At the r²SCAN level, interstitial O in a stack of amorphous Al2O3 between W(110) electrodes with 6.2 more O per nm² (1.3 Å from the electrode's outer plane at interface 2, 8.8×10¹³ per cm²) (remark: one site in one model; only its sign was checked against measurements) shows a shift of the electron barrier (positive if the effective work function rises) of 0.08 eV.
According to HSE06-D3(BJ)//r2SCAN+rVV10, the reaction N-H* + HfCpCl3 → N-HfCl3* + CpH (HfCpCl3 = trichloro(cyclopentadienyl)hafnium) on AlN(0001) fully covered by NH<sub>2</sub> and NH<sub>3</sub> in a 3:1 ratio, one per top Al site (1.00 nm² surface unit cell) (remark: r2SCAN+rVV10 missed its lab check on barriers; the polar slab has an unscreened field; the saddle may be that of another motion) has an activation barrier (from the adsorbed state) of 1.45 eV and a transition-state energy (relative to the separated reactants) of 0.72 eV.